First-principles data

* Rb2KUBr6 [C2/m]: HSE06 calculated minimum direct energy gap 2.87 eV
* Ca2Ni4ZnSn3 [P-4m2]: r²SCAN density ρ 6.47 g/cm3
* Mg8IrBi2 [C2/m]: r²SCAN Fermi-level DOS projected onto Ir 5d orbitals (per eV per Ir atom) 0.41, Fermi-level DOS projected onto Bi 6s orbitals (per eV per Bi atom) 0.023, Fermi-level DOS projected onto Bi 6p orbitals (per eV per Bi atom) 0.11
* C5H7ClN2O3S [P2_1/c]: r2SCAN+rVV10 avg. Bader charge (C) 0.21 e, avg. Bader charge (H) 0.34 e, avg. Bader charge (O) -1.41 e, avg. Bader charge (N) -1.26 e, avg. Bader charge (S) 3.46 e, avg. Bader charge (Cl) -0.20 e